DFT results

At the SevenNet-0+D3(BJ) (machine-learned potential) level, monoclinic In6Se5S (space group Cm) shows an atomic volume of 29 Å^3/atom. According to DFT (PBE), monoclinic ZrWO5 (space group Cc) has a CBM effective mass of 1.20 m0. At the DFT-LDA level, hexagonal NbMnGe (space group P-62m) shows a formation energy per atom of -0.4 eV per atom. According to PET-OMAD-S (machine-learned potential), the 2H-zinc sulfide(10-10) surface (13.1 Å thick film) has a surface formation energy of 0.5 J/m2. At the rSCAN level, the (001) surface of Li2PtF6 (space group P42/mnm) (13.7 Å film) shows a conduction band minimum below the vacuum level of 4.7 eV. According to DFT (PBE), chromatite (calcium chromate) has a unit cell dimension a of 7.334 Å, a lattice parameter c of 6.304 Å, a mass per unit volume of 3.057 g cm⁻³, an average distance from each atom to its closest neighbor of 1.782 Å and a shortest interatomic distance of 1.654 Å. Experimentally, it has a = 7.242, c = 6.29 Å (chromatite) and a density of 3.12 g/cm³. At the r2SCAN meta-GGA level, the Ga_{Ti} defect in orthorhombic Ba2ZrTiO6 (space group Amm2) (site fraction 1/4) (remark: doubtful) shows a total spin moment ms of the cell of 0.341 Bohr magnetons and a maximum spin magnetic moment on a single atom of 0.047 Bohr magnetons. At the DFT (PBE) level, the tetragonal In2WO6(001) surface (space group P42/mnm) (9.6 Å thick film) shows a conduction band minimum below the vacuum level of 3.5 eV.